NH2 adsorbed on Ir(111) precovered with 1.9 CH2CHCH2 per nm² (1.03 nm² cell) was studied in rev-vdW-DF2, where its shortest N–Ir bond length between adsorbate and surface equals 2.10 angstrom and its intramolecular N–H bond length of the adsorbed species equals 1.02 angstrom.

Within ωB97M-V/SMD//B3LYP-D4 with no outer waters and a literature proton hydration energy, the aqueous half-reaction [CeF2(H2O)7]²⁺ + e⁻ ⇌ [CeF2(H2O)6]⁺ + H2O (remark: this method missed its lab check; the method's mean absolute error on like measurements is 0.49 V) is found to have an E°_red (vs. SHE) of 1.83 V.

A Cl atom (in ClH2Si; bonded to Si) of reacted SiH2Cl2 (split into ClH2Si (on O) and Cl (on In)) on bare bixbyite In2O3(111) (coverage 0.56 per nm²) was studied in r²SCAN ΔSCF on r²SCAN+rVV10 geometries (remark: its lab check passed, but had no case like this; other products may be lower), where its Cl 2p3/2 core-level binding energy (CLBE, from the surface's pre-adsorption vacuum level, aligned to one measured peak) equals 205.75 eV.

one W atom on a suspended 1H-MoS₂ monolayer having a single upper-face S vacancy, with 6% biaxial tensile strain was studied in HSE06+rVV10 on r²SCAN+rVV10 geometries (remark: not checked against measurements; assumes that the spin changes freely), where its Eb(top→bottom) through the sheet, referenced to the landing site equals 0.80 eV and its Eb(bottom→top) through the sheet, referenced to the landing site equals 0.80 eV.

the dissociation of adsorbed Si₂H₆ into adsorbed SiH₃SiH₂ and H on Si-precovered Ru(101̄5) (5.9 Si atoms per nm²) (1.35 nm² cell) was studied in harmonic transition-state theory on r²SCAN+rVV10//rev-vdW-DF2 (remark: the same calculation in rev-vdW-DF2 missed its lab check on clean surfaces' barriers), where its log10 of the probability of reaction per surface impingement from the gas at 300 °C equals 0.0.

Within r2SCAN, an O dangling bond (backed by one Si) with added CH3 near the interface of SiO2 on the polar faces of 4H-SiC (3.3 Å into the amorphous SiO2 from interface 1, the Si face, (0001), of 4H-SiC against SiO2) (remark: one site in one model; this method missed its lab check) is found to have a r(C-H) at charge 0 of 1.084 angstrom, a carbon–hydrogen harmonic stretching wavenumber, charge state 0 of 3136 1/cm, an anharmonically corrected C-H stretching frequency, q = 0 of 3015 1/cm, a harmonic ν̃(C–D) for defect charge 0 of 2303 1/cm and an anharmonic stretch wavenumber of the C-D bond, charge 0 of 2237 1/cm.

Within r²SCAN+rVV10, initially clean NiSi(010) (Pnma setting, b the shortest axis) after adsorption of 0.9 O/nm² (1.13 nm² cell) (remark: a rebuilt layer, which a real surface needn't reach; the starting surface has a lower form) is found to have a mean QTAIM (Bader) atomic charge of added O bonded to 2 Si of -1.63 e and a r(O-Si), average bond length for added O atoms bonded to 2 Si of 1.700 angstrom.

An yttrium–hydrogen defect pair (Y_Al–Hᵢ) in wurtzite AlN (charge -1, Cs symmetry, local vibrational mode: the 2nd highest of 3) was studied in r2SCAN, where its H→D isotope shift of the defect's harmonic vibrational frequency equals -425.7 1/cm and its harmonic isotopic frequency ratio ω_H/ωD (D substituted for the H atom of the defect) equals 1.385.

Within HSE06, a tin–hydrogen defect pair (Sn_Ga–Hᵢ) in wurtzite GaN (net spin 0 μB at charge +2 and 1 μB at charge +1, in a metastable form at charge +2) (remark: one charge is never the lowest (negative U); the pair isn't bound at some charges; such energies were too low in their lab check) is found to have a vertical excitation energy from the defect level to the CBM, initial charge state +1 of 2.29 eV and a vertical transition energy for radiative hole capture, initial charge state +1 of 0.92 eV.

an added oxygen atom in amorphous TiB₂ (in one cell, at the highest saddle of the easiest endless path, with nearby atoms B 1.45, Ti 1.95, Ti 2.06, Ti 2.43 Å away, without zero-point energy) was studied in r2SCAN (remark: not checked against measurements; the glass itself settled at a saddle, which makes this unsure; an unconverged hop may be higher; a lower path may have been missed; for H in metallic glasses such barriers are mostly above the measured ones; a learned potential made the glass), where its Ea,perm (per atom, vs. triplet O₂ gas) equals 0.56 eV.

Within ωB97X-D3(BJ), the BBr₂I + HI → BBrI₂ + HBr protolysis transition state in the gas phase (singlet path) is found to have a breaking B–Br bond length of 2.13 angstrom, a bond order (Mayer) of the B–Br bond undergoing cleavage of 0.87, a breaking H–I bond length of 1.87 angstrom, a bond order (Mayer) of the H–I bond undergoing cleavage of 0.52, an incipient B–I bond distance of 2.33 angstrom and a MBO(B···I) for the bond being formed of 0.85.

Within harmonic transition-state theory on rev-vdW-DF2, the reaction Ru(acac)(CO)* → Ru(acac)* + CO* on Al/Ru-terminated RuAl(110) (acac: acetylacetonate) (remark: this method missed its lab check on barriers) is found to have a 200 °C forward rate constant, log10(k/s⁻¹) of 7.9, a 300 °C forward rate constant, log10(k/s⁻¹) of 8.9, a 400 °C forward rate constant, log10(k/s⁻¹) of 9.6 and a log10 of the reverse rate constant in s⁻¹ at 300 °C, per site at unit coverages of 7.2.

The band of the Ga-C stretch of CH3 bonded to Ga (one mode per cell) at the reacting site after the step O-GaMe2* + H2O → O-GaMe(OH)* + CH4 (earlier: GaMe3 binds at O-H and loses Me as CH4) on amorphous InGaZnO4 with 6.9 OH per nm² (1.2 nm² cell) was studied in PBEsol (remark: not checked against measurements; one small patch, and a learned potential made the glass; the product may have lower forms), where its IR band intensity per simulation cell (electric field along the surface normal) equals 15 km/mol.

The etch step (*N)SiF3 + HF(g) + HF(g) → *NH + HF(g) + SiF4(g) (HF breaking the last Si-N back bond, with a second HF as the proton's relay; once the site has reacted with 2 HF) on β-Si₃N₄(0001) slab covered with 6.0 F/nm² and 6.0 NH/nm² (1.50 nm² cell) was studied in HSE06-D3(BJ)//r²SCAN+rVV10 with a ωB97M-V cluster correction (remark: not checked against measurements), where its coadsorption energy E_coads of both reactant molecules (negative = bound) equals -0.77 eV, its energy of the separated products relative to the separated reactants equals -0.75 eV, its ΔE_rxn from isolated reactants to adsorbed products (before desorption) equals -1.36 eV and its energy to remove the two co-adsorbed product molecules to the gas phase equals 0.61 eV.

adsorbed W(CO)₆ on a hydroxylated rutile SnO₂(110) slab with 4.7 terminal OH and 4.7 bridging OH per square nanometre (coverage 0.78 per nm², intact) was studied in ωB97M-V//r²SCAN+rVV10 (remark: not checked against measurements; depends on the slab's thickness), where its E_ads (negative for stable adsorption) equals -0.46 eV.

Within r²SCAN+rVV10, Nb3 on S-deficient monolayer MoS₂ (freestanding, one S vacancy per 16 top S sites) (lowest form found, unreacted with the surface) (remark: this method missed its lab check; rests on an intact structure that is metastable against reacting with the surface; the flat form isn't level) is found to have a formation energy per atom with respect to bulk metal of 2.00 eV and an average energy per atom needed to remove all atoms of the cluster from the surface to vacuum as free atoms of 4.76 eV.

The band of the antisymmetric deformation of CH3 bonded to Si (6 modes per cell) at the reacting site after the step O-H* + SiMe3(NMe2) → O-SiMe3* + HNMe2 on hydroxylated monoclinic ZrO2(001), with 7.5 bridging OH per nm² (1.1 nm² cell) was studied in rev-vdW-DF2 (remark: not checked against measurements; the product may have lower forms), where its IR band intensity per simulation cell (electric field along the surface normal) equals 6.9 km/mol.

Within HSE06 at r²SCAN's lattice, a phosphorus–titanium defect pair (P_Si–Ti_Hf) in zircon-type HfSiO₄ (charge 0, C2v symmetry) is found to have a ⟨d(P–O)⟩ over 4 O neighbors of the defect P of 1.536 angstrom.

Within r2SCAN, a boron vacancy defect (Vac_B) in h-BN (net spin 2 μB at charge -1 and 1 μB at charge -2) (remark: one vibration describes it poorly; such values missed their lab check) is found to have a Huang–Rhys S of the final charge state -1 after a vertical transition at the geometry of charge state -2 of 44, a ħΩ (charge -1, -1/-2 configuration coordinate) of 28 meV, a Huang–Rhys S of the final charge state -2 after a vertical transition at the geometry of charge state -1 of 8.9, a ħΩ (charge -2, -1/-2 configuration coordinate) of 79 meV and an emission linewidth at 0 K for hole capture by the -2 charge state of 0.38 eV.

An N atom (in CH3N; bonded to C, and to 3 Co of the surface) of the adsorbed product of the step NMe2* → NMe* + CH3* (earlier: NMe2 is adsorbed alone) on bare Co(0001) (coverage 1.19 per nm²) was studied in r²SCAN+rVV10 (remark: the product may have lower forms), where its r(N-C) equals 1.45 angstrom, its distance from N to the nearest surface Co atom equals 1.87 angstrom, its longest adsorbate–surface N–Co bond equals 1.89 angstrom and its height above the topmost non-hydrogen atom of the adsorbate-free surface equals 1.3 angstrom.

the gas-phase dissociative electron attachment e⁻ + TeCl(NEt2) → TeCl + NEt2⁻ was studied in r²SCAN-D4//ωB97X-D3(BJ) (remark: not checked against measurements), where its 0 K thermochemical limit for the reaction equals 1.17 eV.

Bismuth incorporated on the yttrium sublattice (Bi_Y) in trigonal YOF was studied in r²SCAN with HSE06 band edges (remark: a further charge may be stable), where its lower end of the stable charge-state range equals 0.00 e.

Within r2SCAN, P on Al's site in AlSb in F-43m (charge +1, 1 unpaired electron) is found to have a dNN(P–Sb) of 2.67 angstrom, a radial force constant of the shortest P–Sb pair of 3.3 eV/Å², a phosphorus–antimony separation for the 2nd through 4th closest neighboring antimony atoms of 2.69 angstrom and a bond-stretching force constant between phosphorus and each of its 2nd to 4th closest antimony atoms of 2.7 eV/Å².

Within r2SCAN, an O atom (bonded to 1 Ga and 3 Zn; 3.53 Å from the defect) at interstitial H (charge -1; as a hydroxyl; nearest metals Zn at 2.3 Å, Zn at 2.3 Å, Zn at 2.4 Å, Zn at 2.6 Å and Zn at 2.9 Å) in amorphous gallium-zinc oxide (1:5 Ga:Zn) (remark: not checked against measurements; a learned potential made the glass; it may ionize in a larger cell; metals trap two of the electrons, and in HSE06 such forms are almost never as stable as charge +1; includes a lasting rearrangement of the glass; without the cell's charged background, about 0.2 eV higher per unit of positive charge; with the core hole its sign may differ) is found to have an initial-state O 1s core-level binding energy shift relative to the O average in the defect-free film of 0.30 eV and an initial-state O 1s core-level binding energy shift relative to the same atom in the defect-free structure of 0.00 eV.

Within RPBE on rescaled r²SCAN geometries, an added boron atom in amorphous WSi₂ (in one cell, at the highest saddle of the easiest endless path, with nearby atoms Si 1.96, Si 2.03, W 2.16, W 2.28, W 2.50 Å away, without zero-point energy) (remark: not checked against measurements; the glass itself settled at a site, which makes this unsure; for H in metallic glasses such barriers are mostly above the measured ones; a learned potential made the glass) is found to have a diffusivity activation energy (Ea) of 1.57 eV.

A surface Al atom (bonded to 7 Al, and to O and C of the adsorbate; 0.3 Å above the adsorbate-free surface's top heavy atom) beside reacted CO2 (split into O (on Al) and CO (on Al)) on bare Al(111) slab (coverage 0.91 per nm²) was studied in r²SCAN ΔSCF on r²SCAN+rVV10 geometries (remark: its lab check passed, but had no case like this; other products may be lower), where its binding energy of the Al 2p3/2 photoemission line (zero at the Fermi level, calibrated using one measured line) equals 73.40 eV, its Al 2p3/2 binding energy shift relative to the substrate peak equals 0.75 eV, its Al 2p3/2 CLS in the initial-state approximation, relative to the substrate peak equals 0.49 eV and its final-state component of the Al 2p3/2 CLS (referenced to the substrate line) equals 0.26 eV.

The etch step (*O)2SiF2 + CF3(g) → (*O)SiF2(CF3) + *O• (CF3• breaking the Si-O back bond, from the Si side) on F-covered α-quartz SiO₂(0001) at 9.7 F nm⁻² (1.44 nm² cell) was studied in ωB97M-V//r²SCAN+rVV10 with a CCSD(T) cluster correction (remark: not checked against measurements), where its adsorption energy before reaction (negative if bound) equals -0.15 eV and its reaction energy from the separated reactants to the product equals 2.62 eV.

As on Ga's site next to B on Ga's site in zinc-blende GaAs in F-43m (charge 0, Cs symmetry, local vibrational mode: the 2nd highest of 3) was studied in RPBE at r²SCAN's lattice, where its harmonic frequency calculated in the 64-atom host supercell with one k-point equals 538 1/cm.

Within rev-vdW-DF2, CHCNH on the (111) surface of platinum is found to have a shortest C–Pt bond length between adsorbate and surface of 2.04 angstrom, an intramolecular C–H bond length of the adsorbed species of 1.10 angstrom, a carbon–carbon bond length in the adsorbate of 1.45 angstrom, an intramolecular C–N bond length of the adsorbed species of 1.25 angstrom and an intramolecular N–H bond length of the adsorbed species of 1.02 angstrom.

H₃PO₄ attack on Si(OH)F₂-CH₂SiH₃ (a cluster representing SiC or SiCO) in water leading to Si–C cleavage (3 further explicit waters, etchant at 1 mol/L, associative path) was studied in r²SCAN-D4/SMD//B3LYP-D4 (remark: this method missed its lab check), where its G_rel of the reactant complex (RC) at 25 °C, with the infinitely separated reactants set to zero equals 10.4 kJ/mol, its ΔG_TS1 relative to the sum of the isolated reactants (Si–O bond making, T = 25 °C) equals 36.1 kJ/mol, its Gibbs free energy change for forming the intermediate adduct from the separated reactants at 25 °C equals 28.4 kJ/mol, its Gibbs free energy of TS2 (Si–C bond cleavage with 2 H transfers) relative to the separated reactants at 25 °C equals 145.2 kJ/mol and its free energy of the product complex with respect to the isolated reactants at 25 °C equals -60.2 kJ/mol.

Within HSE06, titanium incorporated on the zinc sublattice (Ti_Zn) in Zn₄SeS₃ in P4̄3m (an ordered alloy) (remark: this method missed its lab check) is found to have a most positive stable charge state of 2 e and a lower end of the stable charge-state range of 0.00 e.

Sn-substituted Pca2₁ HfO₂, 6.25% of cation sites (clamped to the polar phase's (111) plane at -2% biaxial strain, in its own lowest orientation, one quasi-random Hf30Sn2O64 cell) was studied in r²SCAN+rVV10, where its cell volume normalised by the number of cation sites equals 32.32 Å^3 and its mean biaxial stress (tension positive) equals -9.0 GPa.